According to LAK on r2SCAN geometries, a Zn atom (bonded to 4 O; to 5 O without the defect; 2.22 Å from the defect) at an O vacancy (charge 0; the missing O was bonded to 2 In, 1 Ga and 1 Zn; nearest metals Ga at 1.7 Å, In at 2.0 Å, In at 2.2 Å, Zn at 2.2 Å and Zn at 3.1 Å) in amorphous In-Ga-Zn oxide (In:Ga:Zn = 2:1:1) (remark: such values missed their lab check; a learned potential made the glass; it may ionize in a larger cell) has a C_Q (e²qQ/h) of ⁶⁷Zn of 19.5 MHz. According to G0W0@r2SCAN + r2SCAN relaxation energies, the point defect Ag(Zr) in monoclinic ZrO2 (remark: less sure for a partly filled d or f shell; the host's gap may be too narrow; not converged with the cell's size; not checked against measurements) has a (-1/-2) defect level above the top of the valence band of 2.10 eV and a (-2/-3) defect level above the top of the valence band of 2.87 eV. At the LDA on r2SCAN geometries level, 1/3[1-100](0001) slip in Ru in No. 194 (remark: not checked against measurements) shows a γ_usf with in-plane atomic positions held fixed and relaxation along the plane normal of 1086 mJ/m² and a generalized stacking fault energy (GSFE) at the end of the slip path, relaxed only normal to the fault plane of 687 mJ/m². At the harmonic transition-state theory on optB88-vdW//rev-vdW-DF2 level, Al(CH3CH(CH2)CH3)Cl* → Al(CH3CH(CH2)CH3)* + Cl* on Al-terminated RuAl(100) (remark: the same calculation in rev-vdW-DF2 missed its lab check on barriers) shows a log₁₀ of the forward rate constant kf (s⁻¹) at 200 °C of 7.2, a log₁₀ of the forward rate constant kf (s⁻¹) at 300 °C of 8.2, a log₁₀ of the forward rate constant kf (s⁻¹) at 400 °C of 8.9 and a log₁₀(k_−1/s⁻¹), reverse step, per site with θ = 1 for each reacting adsorbate, T = 300 °C of 11.9. At the ωB97M-V//PBE0-D3(BJ) level, the gas-phase reaction SnH3(NMe2) → SnH2 + HNMe2 (remark: not checked against measurements) shows a reaction enthalpy change, ΔH_rxn (298 K) of 64.6 kJ/mol, a free energy change ΔG for the reaction at 298 K, 1 bar of 20 kJ/mol, a free energy change ΔG for the reaction at 500 K, 1 bar of -11 kJ/mol and a free energy change ΔG for the reaction at 700 K, 1 bar of -40 kJ/mol. According to r2SCAN molecular dynamics, one impact of a neutral 25 eV Ar atom on bare monoclinic HfO2(-111) (incident along the normal, aimed at a point 0.1 Å from the middle of the widest gap between the top atoms, on a line that passes 0.30 Å from O 2.0 Å below the top and 1.78 Å from Hf 1.5 Å below the top, slab at 0 K, depths below the host's highest atom, negative above it) (remark: one trajectory, not a mean) has a kinetic energy of the substrate at t = 154.3 fs of 6.45 eV. At the r2SCAN meta-GGA level, the Σ5 (740)/(810) asymmetric tilt grain boundary with a [001] tilt axis in FCC Rh (remark: not checked against measurements) shows a work of separation of the interface of 3.95 J m-2. At the DFT-LDA level, Sr-doped polar orthorhombic HfO2 (Pca2₁) with Sr on 3.12% of cation sites and charge-compensating vacancies on 1.56% of O sites ((111) film at +1% biaxial strain, one quasi-random Hf31SrO63 cell, single domain, axis 1 the long one and 3 along the polarization as counted from fluorite) (remark: not checked against measurements) shows a stiffness matrix element C11 of 383 GPa, a stiffness matrix element C22 of 386 GPa, a stiffness matrix element C33 of 382 GPa, a stiffness matrix element C23 of 127 GPa, a stiffness matrix element C13 of 121 GPa and a stiffness matrix element C12 of 150 GPa. According to ωB97M-V/C-PCM//B3LYP-D4, the HF2⁻-induced splitting of the Si–N bond of the water-solvated silicon nitride cluster Si(NHSiH3)(OH)2-NHSiH3 (3 further explicit waters, etchant at 1 mol/L, associative path) (remark: this method missed its lab check) has a Gibbs energy change ΔG for forming the prereaction complex from the separated reactants at 25 °C of 11.6 kJ/mol, a Gibbs free energy change at 25 °C from the separated reactants to transition state 1 (Si-F bond-forming step) of 62.8 kJ/mol, a Gibbs free energy of the intermediate (adduct) relative to the separated reactants at 25 °C of 11.7 kJ/mol, a ΔG_TS2 relative to the free reactants (Si-N breaking, T = 25 °C) of 13.8 kJ/mol and a relative free energy of the product complex (PC) at 25 °C, with the sum of the isolated reactants set to zero of -11.8 kJ/mol. According to B2GP-PLYP-D3(BJ)//ωB97X-D3(BJ), the gas-phase dissociative electron attachment e⁻ + BCl2(Me-amd) → BCl(Me-amd)⁻ + Cl (Me-amd: N,N'-dimethylacetamidinato) (remark: not checked against measurements) has a 0 K thermochemical threshold energy of 3.95 eV. According to PBE0-D3(BJ), the gas-phase reaction cyclo[C(CCH)CHCHCHCHCH] → cyclo[C(CCH)CHCHCCHCH] + H (remark: not checked against measurements) has a molar enthalpy of reaction at 298 K of 458.8 kJ/mol and an entropy change of the reaction at 298 K and 1 bar of 120 J/(mol K). According to scalar-relativistic r2SCAN, the isolated neutral Cu–Os diatomic system (lowest electronic state found, the interaction energy over the bare nuclei's repulsion) (remark: not checked against measurements; lacks spin-orbit coupling, which matters here) has a screening function φ(1 Å) of 0.00476, a screening function φ(1.1 Å) of 0.00320, a screening function φ(1.2 Å) of 0.00214, a screening function φ(1.3 Å) of 0.00143, a screening function φ(1.4 Å) of 0.000947 and a screening function φ(1.5 Å) of 0.000603. At the r2SCAN+rVV10 level, orthorhombic antipolar HfO2 (space group No. 61, Pbca) containing indium on 12.5% and tantalum on 12.5% of its cation sites (stress-free, one quasi-random Hf24In4Ta4O64 cell) (remark: not checked against measurements) shows a pseudocubic lattice parameter, shortest axis of 4.985 angstrom, an intermediate pseudocubic lattice parameter of 5.048 angstrom and a largest pseudocubic lattice parameter of 5.211 angstrom. At the DFT (PBEsol) level, TiO2 in the rutile structure with Bi on 2 of the Ti sites and 1 O site left vacant in 12 formula units (lowest arrangement found, stress-free, space group Pm) (remark: not checked against measurements; the rutile cell is partly reconstructed; the rutile cell can't hold a distortion that may lower it) shows an ω_min of the optical phonons at Γ (35-atom cell, nonanalytic term excluded) of 17 cm-1 and a Gamma-point frequency of the top optical branch (35-atom cell, nonanalytic term omitted) of 851 cm-1. At the CCSD(T)//ωB97X-D3(BJ) level, gaseous AlOI (name: iodooxoaluminium) (remark: not checked against measurements) shows an ionization energy without geometry relaxation of 9.89 eV, an adiabatic ionization energy of 9.64 eV, an EA_vert of 0.91 eV, an adiabatic EA of 1.80 eV and a vertical electron detachment energy of the anion of 2.48 eV. According to ωB97M-V//ωB97X-D3(BJ), gaseous InI (name: indium monoiodide) has an anion energy change on optimisation from the neutral molecule's geometry of -0.17 eV. At the r2SCAN+rVV10 level, the reaction In-O + H2O → In-OH + H-O of one molecule with one In-O bond in In2O3 (amorphous) (at one 2.02 Å bond picked for a low transition state, with the attacked In bonded to 6 O, and the leaving O to 3 In at angles of 98° and 138° to the bond) (remark: not checked against measurements; a learned potential made the glass; other bonds change too; the search is unsure in glasses with a metal) shows an energy of the pre-reaction complex relative to the gas-phase molecule and the bare glass of -0.41 eV. At the PW6B95-D3(BJ)//ωB97X-D3(BJ) level, the gas-phase reaction Ru(C2H5)Cp(CO)2 + SiCl(OSiH3)3 → RuCpCl(CO)2 + Si(OSiH3)3(CH2CH3) (second reactant: a molecular model of a chloride; surface modeled: silica) (remark: not checked against measurements) shows an enthalpy change from reactants to products at 298 K of -4.4 kJ/mol. At the transition-state theory on RPBE with r2SCAN+rVV10's prefactor level, an individual molybdenum adatom on a two-monolayer pseudomorphic tantalum film on W(110) (remark: not checked against measurements; the added element's arrangement is assumed) shows a single-path hopping rate in the most favourable direction at 25 °C of 11000 s⁻¹, a single-path hopping rate in the most favourable direction at 100 °C of 530000 s⁻¹, a single-path hopping rate in the most favourable direction at 250 °C of 4.4e+07 s⁻¹ and a single-path hopping rate in the most favourable direction at 400 °C of 5e+08 s⁻¹. At the ωB97M(2) with measured sublimation enthalpies and rev-vdW-DF2's formation energy of the solid level, the reaction 5 Ta((CH3)3CN)(N(CH3)2)3(g) + 29/2 Si2Cl6(g) → Ta5Si3(s) + 5 CH3C(CH2)CH3(g) + 10 CH3NCH2(g) + 26 SiCl2(g) + 10 HCN(g) + 35 HCl(g) (remark: the same calculation in ωB97M-V missed its lab check) shows a ΔH_rxn(298 K) of 96.67 eV. According to harmonic transition-state theory on RPBE//rev-vdW-DF2, the reaction CpH* → (Cp)* + H* on Mo(321) has a log₁₀ of the forward rate constant kf (s⁻¹) at 200 °C of 10.3, a log₁₀ of the forward rate constant kf (s⁻¹) at 300 °C of 10.8, a log₁₀ of the forward rate constant kf (s⁻¹) at 400 °C of 11.2, a log₁₀(k_−1/s⁻¹), reverse step, per site with θ = 1 for each reacting adsorbate, T = 300 °C of 0.0 and a log10 γ at 300 °C, γ = reaction probability per gas-surface collision of 0.0. At the r2SCAN meta-GGA level, an O atom (of a hydroxyl; neighbours In at 2.15 Å (which has 6 O), In at 2.19 Å (5 O); H at 0.972 Å; 0.97 Å from the defect) at interstitial H (charge -1; as a hydroxyl; nearest metals In at 2.6 Å, In at 2.6 Å, In at 3.2 Å, Ga at 3.2 Å and In at 3.3 Å) in indium gallium oxide (amorphous, 3 In per 1 Ga) (remark: not checked against measurements; a learned potential made the glass; it may ionize in a larger cell; metals trap two of the electrons, and in HSE06 such forms are almost never as stable as charge +1; without the cell's charged background, about 0.2 eV higher per unit of positive charge; with the core hole its sign may differ) shows an initial-state ΔBE(O 1s) vs. the O mean in the defect-free film of 0.34 eV and an O 1s binding energy shift in the initial-state approximation, relative to the same atom without the defect of 0.00 eV. According to ωB97M-V//ωB97X-D3(BJ), gaseous W(OMe)2 (name: dimethoxotungsten) (remark: the ion is at best metastable) has a W 5d weight in the excess-electron MO of the relaxed anion of 83 %, an O 2p weight in the excess-electron MO of the relaxed anion of 10 % and an RMS orbital radius of the additional electron in the relaxed negative ion of 1.5 angstrom. At the ωB97M-V/SMD//B3LYP-D4 with 12 explicit outer waters and a learned potential's vibrations level, the aqueous conversion of [Sb(OH)3] (trigonal pyramidal, singlet) to [Sb(OH)3(H2O)] (seesaw, singlet) (balanced by liquid water) (remark: not checked against measurements; unsure by about 10 kJ/mol) shows a standard Gibbs energy change (ΔG°, 25 °C) of 4.0 kJ/mol.